Task: estimate the RPBE result for F migration in bulk Cu (remark: the same calculation in r2SCAN missed its lab check).
Answer: diffusion barrier of the F_CuV_Cu pair 0.91 eV and F interstitial migration energy barrier 0.16 eV